Formula; System; Theory; Remark; Nuclear quadrupole coupling constant C_Q of ¹⁷O [MHz]
low-density a-InGaZnO4 (ρ = 4.75 g/cm³); "O atom (bonded to 2 Ga and 1 Zn; 3.09 Å from the defect) at interstitial H (charge -1; as H on metal; nearest metals In at 1.8 Å, Ga at 2.7 Å, Zn at 2.8 Å, Ga at 3.1 Å and In at 3.3 Å)"; HSE06 on r2SCAN geometries; "such values missed their lab check; a learned potential made the glass; usually not the lowest form at this charge"; 4.34